First-principles data

Formula & Method & Result \\
\hline
Ba2In2O5(100)/Si(100) & r2SCAN+rVV10 with HSE06 band edges & valence offset (film less substrate) -1.66 eV; conduction offset (film less substrate) -0.595 eV \\
PtS2(0001)/CuGaS2(101) & r2SCAN+rVV10 with HSE06 band edges & valence offset (film less substrate) -0.0236 eV; conduction offset (film less substrate) -1.01 eV \\
P-3m1 BaMg2As2(0001) on Cmcm La3TaO7(110) & r2SCAN+rVV10 with HSE06 band edges & valence offset (film less substrate) 2.82 eV; conduction offset (film less substrate) -0.539 eV \\
LiC(101)/NaCl(100) & r2SCAN+rVV10 with HSE06 band edges & valence offset (film less substrate) 1.39 eV; conduction offset (film less substrate) -0.654 eV \\
MoSe2(0001)/ZnO(0001)B, coincidence cell 2 & r2SCAN+rVV10 with HSE06 band edges & valence offset (film less substrate) 0.714 eV; conduction offset (film less substrate) -0.406 eV \\
ε-GaSe(0001)/FeSi(100) & r2SCAN+rVV10 with HSE06 band edges & valence offset (film less substrate) -0.363 eV; conduction offset (film less substrate) -0.0382 eV \\
YNiSb(100)/La2SiO5(010) & r2SCAN+rVV10 with HSE06 band edges & valence offset (film less substrate) 3.89 eV; conduction offset (film less substrate) -1.95 eV \\
Ba3W2O9(01-12)/InP(110) & r2SCAN+rVV10 with HSE06 band edges & valence offset (film less substrate) -2.93 eV; conduction offset (film less substrate) 0.611 eV \\
P-3m1 BaMg2Bi2(10-11) on P63/mmc MoTe2(0001), fit 2 & r2SCAN+rVV10 with HSE06 band edges & valence offset (film less substrate) 1.49 eV; conduction offset (film less substrate) 0.856 eV \\
NaH(100)/BaMg2Bi2(10-11) & r2SCAN+rVV10 with HSE06 band edges & valence offset (film less substrate) -2.85 eV; conduction offset (film less substrate) 1.47 eV \\
hexagonal CdS(11-20)/Na3OCl(100) & r2SCAN+rVV10 with HSE06 band edges & valence offset (film less substrate) 0.361 eV; conduction offset (film less substrate) -1.11 eV \\
Y2SiO5(10-1)/TaON(11-1) & r2SCAN+rVV10 with HSE06 band edges & valence offset (film less substrate) -2.07 eV; conduction offset (film less substrate) 1.41 eV \\
CaHI(001)/MoSe2(0001) & r2SCAN+rVV10 with HSE06 band edges & valence offset (film less substrate) -1.27 eV; conduction offset (film less substrate) 1.24 eV \\
InGaP2(100) [zincblende (110)]/MoO3(100) & r2SCAN+rVV10 with HSE06 band edges & valence offset (film less substrate) 2.77 eV; conduction offset (film less substrate) 1.34 eV \\
AlAs(110)/YScO3(100), coincidence cell 2 & r2SCAN+rVV10 with HSE06 band edges & valence offset (film less substrate) 2.78 eV; conduction offset (film less substrate) -1.54 eV \\
KLaTe2(01-12)/BaSnO3(110) & r2SCAN+rVV10 with HSE06 band edges & valence offset (film less substrate) 3.19 eV; conduction offset (film less substrate) 2.56 eV \\
P21 HfZrO4(102) [ferroelectric hafnia (210)] on Ibam SiSe2(100) & r2SCAN+rVV10 with HSE06 band edges & valence offset (film less substrate) -1.06 eV; conduction offset (film less substrate) 2.00 eV \\
RbLuSe2(11-20)/Ge(110) & r2SCAN+rVV10 with HSE06 band edges & valence offset (film less substrate) -1.62 eV; conduction offset (film less substrate) 0.368 eV \\
ε-GaSe(0001)/MgBr2(0001) & r2SCAN+rVV10 with HSE06 band edges & valence offset (film less substrate) 2.50 eV; conduction offset (film less substrate) -1.18 eV \\
ZnTe(100)/monoclinic Ga2O3(100) & r2SCAN+rVV10 with HSE06 band edges & valence offset (film less substrate) 3.63 eV; conduction offset (film less substrate) 1.49 eV \\
LaVO4(011)/CuGaSe2(101) & r2SCAN+rVV10 with HSE06 band edges & valence offset (film less substrate) -3.22 eV; conduction offset (film less substrate) 0.530 eV \\
BaZnO2(10-10)/ScNiSb(110), coincidence cell 2 & r2SCAN+rVV10 with HSE06 band edges & valence offset (film less substrate) -3.55 eV; conduction offset (film less substrate) 0.0656 eV \\
R-3m CuCrO2(1-102) on F-43m LiAlGe(100) & r2SCAN+rVV10 with HSE06 band edges & valence offset (film less substrate) -1.95 eV; conduction offset (film less substrate) 0.982 eV \\
LaNbO4(110)/Cu2MgSiSe4(010) & r2SCAN+rVV10 with HSE06 band edges & valence offset (film less substrate) -1.65 eV; conduction offset (film less substrate) 1.49 eV \\
BiAlO3(11-20)/CuAlS2(110) & r2SCAN+rVV10 with HSE06 band edges & valence offset (film less substrate) -1.96 eV; conduction offset (film less substrate) -1.41 eV \\
Sr4As2O(001)/Ga3PO7(11-20) & r2SCAN+rVV10 with HSE06 band edges & valence offset (film less substrate) 3.54 eV; conduction offset (film less substrate) -0.182 eV \\
P21/c ZrO2(110) on I41/amd NbBO4(110) & r2SCAN+rVV10 with HSE06 band edges & valence offset (film less substrate) 1.79 eV; conduction offset (film less substrate) 2.69 eV \\
R-3m CdCl2(0001) on P63/mmc WSe2(0001), fit 2 & r2SCAN+rVV10 with HSE06 band edges & valence offset (film less substrate) -3.71 eV; conduction offset (film less substrate) -0.265 eV \\
B(11-20)/trigonal GeO2(10-11) & r2SCAN+rVV10 with HSE06 band edges & valence offset (film less substrate) 5.36 eV; conduction offset (film less substrate) 1.98 eV \\
LuTaO4(010)/CaGeN2(110) & r2SCAN+rVV10 with HSE06 band edges & valence offset (film less substrate) -2.87 eV; conduction offset (film less substrate) -1.17 eV \\
SnSe(100) (Pnma)/Cs2P3(001) & r2SCAN+rVV10 with HSE06 band edges & valence offset (film less substrate) -1.05 eV; conduction offset (film less substrate) -1.46 eV \\
Pbca ZnSb(100) on F-43m GaAs(100) & r2SCAN+rVV10 with HSE06 band edges & valence offset (film less substrate) 0.786 eV \\